Calculations on an ordered monolayer of the carboxylic acid C9H18O2 (R-COOH → RCOO* + ½ H2, R = octyl) on bare (100) surface of TiN (coverage 4.48 molecules nm⁻², 2 per surface cell) with rev-vdW-DF2 (remark: this kind of calculation missed its lab check; such tilts were far too large) yield a mean tilt of the tails from the surface normal of 37 degrees.
Calculations on the gas-phase reaction W((CH3)3CN)2(N(CH3)2)2 → WH((CH3)3CN)2(N(CH3)2) + CH3NCH2 with RPBE//PBE0-D3(BJ) (remark: not checked against measurements) yield a reaction enthalpy at 298 K of 109.4 kJ/mol.
Calculations on an In atom (bonded to 5 O and 1 H; to 5 O without the defect; 1.95 Å from the defect) at an O vacancy holding one H (charge -1; as H on metal; the missing O was bonded to 3 In and 1 Zn; nearest metals Ga at 1.7 Å, In at 1.7 Å, In at 2.5 Å, In at 2.9 Å and Zn at 3.2 Å) in amorphous In-Ga-Zn oxide (In:Ga:Zn = 4:1:1) with r²SCAN (remark: such values missed their lab check, which had only other elements; a learned potential made the glass; metals trap two of the electrons, and in HSE06 such forms are almost never as stable as charge +1) yield a quadrupole coupling C_Q of ¹¹⁵In of 193 MHz and a field-gradient asymmetry η of 0.69.
Calculations on Hf on Mo's site in 2H-MoTe2 in P63/mmc (in the growth that favours it most, with chemical potentials relative to the elements of -2.87 eV for Hf and -0.85 eV for Mo) with r²SCAN+rVV10 with HSE06 band edges (remark: not checked against measurements) yield a formation energy with Fermi level at valence band top (charge 0) of 1.22 eV, a formation energy with Fermi level at valence band top (charge -1) of 1.63 eV, a formation energy with Fermi level at valence band top (charge -2) of 2.33 eV and a formation energy with Fermi level in mid gap of 1.04 eV.